Crystal, Symmetry, Method, Remark, Highest Γ-point phonon frequency [cm⁻¹]
Ge2TeSe, Pmc21, r2SCAN+rVV10, without LO-TO splitting, 205